Calculated properties

Compound	Space group	Functional	Result
NiRh₅In₆	P2/m, monoclinic	r²SCAN	n(In 5p) per atom summed over filled states 2.0; occupied In 5p band centre relative to E_F -4.19 eV
V₃Mn₄Al	Pmmm, orthorhombic	r²SCAN	n(V 3d) per atom summed over filled states 3.9; occupied V 3d band centre relative to E_F -1.89 eV; n(Mn 3d) per atom summed over filled states 5.8; occupied Mn 3d band centre relative to E_F -2.54 eV; n(Al 3p) per atom summed over filled states 2.7; occupied Al 3p band centre relative to E_F -3.34 eV
Tb(HSeO3)(SeO3)·2H2O	P212121	r2SCAN+rVV10	n(Tb 5d) per atom summed over filled states 1.2; centre of gravity of the occupied Tb 5d states with respect to the top of the valence band -3.14 eV; n(H 1s) per atom summed over filled states 0.4; centre of gravity of the occupied H 1s states with respect to the top of the valence band -6.31 eV; n(Se 4p) per atom summed over filled states 2.1; centre of gravity of the occupied Se 4p states with respect to the top of the valence band -4.49 eV
Zr₂BiSb	P6₃/mmc, hexagonal	r2SCAN+rVV10	n(Sb 5s) per atom summed over filled states 1.5; occupied Sb 5s band centre relative to E_F -10.34 eV; n(Sb 5p) per atom summed over filled states 3.7; occupied Sb 5p band centre relative to E_F -3.68 eV
Sc₅RuGa₄	P4/mmm, tetragonal	r²SCAN	n(Sc 3d) per atom summed over filled states 1.9; occupied Sc 3d band centre relative to E_F -1.95 eV; n(Ru 4d) per atom summed over filled states 7.4; occupied Ru 4d band centre relative to E_F -2.17 eV; n(Ga 4s) per atom summed over filled states 1.2; occupied Ga 4s band centre relative to E_F -6.70 eV
BaAg2AsSe4	I222	r2SCAN+rVV10	n(Ag 4d) per atom summed over filled states 9.8; occupied Ag 4d band centre relative to E_F -4.27 eV; n(Ba 5p) per atom summed over filled states 6.0; occupied Ba 5p band centre relative to E_F -13.45 eV; n(As 4s) per atom summed over filled states 1.8; occupied As 4s band centre relative to E_F -11.72 eV
Rh₅Pt₁₂Ag	C2/m, monoclinic	r²SCAN	n(Rh 4d) per atom summed over filled states 8.2; occupied Rh 4d band centre relative to E_F -2.76 eV; n(Pt 5d) per atom summed over filled states 8.9; occupied Pt 5d band centre relative to E_F -3.45 eV; n(Ag 4d) per atom summed over filled states 9.8; occupied Ag 4d band centre relative to E_F -4.62 eV
C₂₄H₂₀BrNO₃	P1, triclinic	r2SCAN+rVV10	n(N 2p) per atom summed over filled states 3.5; centre of gravity of the occupied N 2p states with respect to the top of the valence band -4.98 eV; n(Br 4p) per atom summed over filled states 5.0; centre of gravity of the occupied Br 4p states with respect to the top of the valence band -1.94 eV
Sr2Ag4GeSb3	P-4m2	r2SCAN+rVV10	n(Sb 5s) per atom summed over filled states 1.7; occupied Sb 5s band centre relative to E_F -9.52 eV; n(Sb 5p) per atom summed over filled states 4.2; occupied Sb 5p band centre relative to E_F -2.74 eV
LiVO(CO₃)	P2₁/c, monoclinic	r2SCAN+U	n(V 3d) per atom summed over filled states 3.1; centre of gravity of the occupied V 3d states with respect to the top of the valence band -2.19 eV; n(C 2p) per atom summed over filled states 1.4; centre of gravity of the occupied C 2p states with respect to the top of the valence band -7.90 eV; n(O 2p) per atom summed over filled states 4.9; centre of gravity of the occupied O 2p states with respect to the top of the valence band -4.76 eV
Ba₂ZnAl₄Si₃	P4̄m2, tetragonal	r²SCAN	n(Si 3p) per atom summed over filled states 3.2; occupied Si 3p band centre relative to E_F -3.56 eV
Ba₂CaAmO₆	P2₁/c, monoclinic	r²SCAN	n(Ba 5p) per atom summed over filled states 5.9; centre of gravity of the occupied Ba 5p states with respect to the top of the valence band -11.23 eV; n(Am 6d) per atom summed over filled states 1.7; centre of gravity of the occupied Am 6d states with respect to the top of the valence band -3.27 eV; n(Am 5f) per atom summed over filled states 5.8; centre of gravity of the occupied Am 5f states with respect to the top of the valence band -1.80 eV